Simulation summary

| Compound | Case | Theory | Remark | Quadrupole coupling C_Q of ¹⁷O [MHz] |
|---|---|---|---|---|
| reduced-density amorphous InGaZnO₄ (ρ = 5.24 g cm⁻³) | O atom (bonded to 2 In and 2 Zn; 3.68 Å from the defect) at an O vacancy (charge 0; the missing O was bonded to 1 In, 1 Ga and 1 Zn; nearest metals In at 1.4 Å, Ga at 1.4 Å, Zn at 2.6 Å, Zn at 3.4 Å and Zn at 3.5 Å) | HSE06 on r2SCAN geometries | such values missed their lab check; a learned potential made the glass | 2.01 |